First-principles data

(100) ordered CdGeAs0.5P1.5 surface [C2], top layer a half-occupied layer of P, then CdGe, from the bulk band edges | r²SCAN | electron affinity χ: 4.43 eV
RbEr2Cu3S5 (rubidium erbium copper sulfide) [Cmcm], (001) facet, top layer S, then Er, from the bulk band edges | HSE (remark: 4f levels left out) | electron affinity χ: 2.43 eV
(20-1) rubidium tungstate surface [C2/m], top layer Rb, then O, from the bulk band edges | HSE | electron affinity χ: -0.42 eV
(001) yttrium oxytungstate surface [P2_12_12_1], top layer O, then O, from the bulk band edges | HSE | electron affinity χ: 3.90 eV
BaGeO3 [P212121], (100) surface, ending in Ge over Ba2O6, from the bulk band edges | r²SCAN | electron affinity χ: 1.80 eV
2H-AgInO2 [P63/mmc], (10-10) surface, ending in AgO2 over 2 In, from the bulk band edges | r²SCAN | electron affinity χ: 5.13 eV
(0001) Bi4GeTe7 surface [P-3m1], top layer Te, then Bi, Te and Bi, from the bulk band edges | r²SCAN+rVV10 | electron affinity χ: 4.32 eV
Sr2RuO5 [Pnma], (100) surface, ending in 2 O over Sr (out of SrRu), O, Ru (out of SrRu) and SrO, from the bulk band edges | HSE | electron affinity χ: 3.45 eV
La2CuS4 [P21/c], (001) surface, ending in S over La, from the bulk band edges | r²SCAN | electron affinity χ: 2.24 eV
K4HgAs2 (potassium mercury arsenide) [R-3m], (0001) facet, top layer K, then As, from the bulk band edges | HSE | electron affinity χ: 1.35 eV
Na14Mn2O9 (sodium manganese oxide) [P-3], (2-1-11) facet, top layer Na, then Na and Na3Mn, from the bulk band edges | HSE | electron affinity χ: 0.74 eV
(110) AgAlSeS surface [I2_12_12_1], top layer S, then AgAl, from the bulk band edges | HSE | electron affinity χ: 3.94 eV
β-potassium tetrafluoroargentate(II), (10-2) facet, top layer K, then F and F, from the bulk band edges | HSE | electron affinity χ: 3.47 eV
CsCl-type CsI [Pm-3m], (211) surface, ending in CsI over CsI, from the bulk band edges | HSE | electron affinity χ: 0.84 eV; vs measured: CsI (Pm-3m): electron affinity = 0.1 eV
(110) stannite copper zinc germanium sulfide surface [I-42m], top layer a half-occupied layer of Cu2S2, then ZnGeS2, from the bulk band edges | r²SCAN | electron affinity χ: 4.75 eV
BaCuP2O7 [P-1], (001) surface, ending in CuPO3 over O, from the bulk band edges | r²SCAN | electron affinity χ: 5.61 eV